[r2SCAN+rVV10] pseudomorphic V film on Cu(100): biaxial misfit strain (positive if stretched) (against its own bcc (100)) = -15.4 %, biaxial misfit strain (positive if stretched) (against fcc (100) at the same volume per atom) = -5.0 %
[r2SCAN+rVV10] pseudomorphic Rh on Cu(110): biaxial misfit strain (positive if stretched) (against its own fcc (110)) = -6.0 %
[r2SCAN+rVV10] pseudomorphic W film on Mo(100): biaxial misfit strain (positive if stretched) (against its own bcc (100)) = -0.6 %
[r2SCAN+rVV10] pseudomorphic Cu film on Ru(0001): biaxial misfit strain (positive if stretched) (against its own fcc (111)) = 7.1 %
[r2SCAN+rVV10] pseudomorphic Zr overlayer on bare TiN(111)-Ti: biaxial misfit strain (positive if stretched) (against its own hcp (0001)) = -7.6 %
[r2SCAN+rVV10] pseudomorphic W on bare TiC(100): biaxial misfit strain (positive if stretched) (against its own bcc (100)) = -3.4 %
[r2SCAN+rVV10] pseudomorphic Cu film on Os(0001): biaxial misfit strain (positive if stretched) (against its own fcc (111)) = 8.5 %
[r2SCAN+rVV10] pseudomorphic Rh film on Mo(100): biaxial misfit strain (positive if stretched) (against its own fcc (100)) = 17.3 %, biaxial misfit strain (positive if stretched) (against bcc (100) at the same volume per atom) = 4.5 %
[r2SCAN+rVV10] pseudomorphic Pt on Ir(110): biaxial misfit strain (positive if stretched) (against its own fcc (110)) = -2.3 %
[r2SCAN+rVV10] pseudomorphic Pd overlayer on clean TiN(100): biaxial misfit strain (positive if stretched) (against its own fcc (100)) = 8.6 %, biaxial misfit strain (positive if stretched) (against bcc (100) at the same volume per atom) = -3.3 %
[r2SCAN+rVV10] pseudomorphic Ni film on Cu(110): biaxial misfit strain (positive if stretched) (against its own fcc (110)) = 2.7 %
[r2SCAN+rVV10] pseudomorphic Mo overlayer on clean TaC(100): biaxial misfit strain (positive if stretched) (against its own bcc (100)) = 0.2 %
[r2SCAN+rVV10] pseudomorphic Os film on Au(100): biaxial misfit strain (positive if stretched) (against bcc (100) at the same volume per atom) = -4.3 %
[r2SCAN+rVV10] pseudomorphic Re film on Ag(110): biaxial misfit strain (positive if stretched) (against fcc (110) at the same volume per atom) = 5.1 %
[r2SCAN+rVV10] pseudomorphic Mg film on Hf(0001): biaxial misfit strain (positive if stretched) (against its own hcp (0001)) = 0.3 %
[r2SCAN+rVV10] pseudomorphic Re film on Al(100): biaxial misfit strain (positive if stretched) (against fcc (100) at the same volume per atom) = 2.8 %